Formula & Symmetry & Functional & Volume [A^3/atom] \\
\hline
InAl2Cl5F2 & C2/m & r2SCAN+rVV10 & 20 \\